Computed values

Compound	Symmetry	Case	Method	Remark	Result
Sc2HfSe4	Cmmm	-	LDA	-	calculated E_g 0.00 eV
GaCu3Hf2	R-3m	-	r²SCAN+D3(BJ)-ATM	-	net magnetic moment μ 0.34 Bohr magnetons per atom
Al2AuAgO4	P-6m2	-	r2SCAN	-	hole conductivity effective mass (directional harmonic mean) 0.482 m₀
Al2PSb	C2/m	-	LDA (VWN)	-	average DOS within approximately ±0.2 eV of the Fermi level 0.369 states/eV per atom; mean carrier speed at the Fermi energy 8.645 10⁵ m/s
RuNb2Ta	F-43m	on the lattice of TaV2Ru	HSE06	-	average DOS within approximately ±0.2 eV of the Fermi level 0.439 states/eV per atom; mean carrier speed at the Fermi energy 6.446 10⁵ m/s
Al3Ru2	I4/mmm	-	PBEsol	-	phonon-limited in-plane resistivity ρ_ab at 300 K 6.700 μΩ-cm; phonon-limited electrical resistivity ρ_c at 300 K 22.70 μΩ-cm; λ_ep 0.167; mean free path l_e of conduction electrons at 300 K 21.41 nm
AuNaF2	P6_3/mmc	-	PBEsol+D3(BJ)	-	atomic volume 12.6 Å^3/atom
SnCdAg2Se2Te2	Fmm2	-	PET-MAD-S 1.6 (machine-learned potential)	without LO-TO splitting	highest Γ-point phonon frequency 199 cm⁻¹